First-principles data

SnGeSi$_4$ in P3m1, neutral $\mathrm{V_{Ge}}$ (next to 1 Ge and 3 Si), 36-site supercell by r2SCAN -> mean outward relaxation of the nearest neighbours around the defect -0.600 Å, maximum host-atom displacement 2.150 Å
RhHg$_2$ in P4/mmm, neutral $\mathrm{Hg_{Rh}}$, 24-site supercell by r2SCAN -> mean outward relaxation of the nearest neighbours around the defect 0.058 Å, maximum host-atom displacement 0.083 Å